Computed values

zincblende beryllium telluride
functional: r2SCAN, at 300 K with vibrations
r2SCAN volume at 300 K including vibrational effects: 22.92 Å³ per atom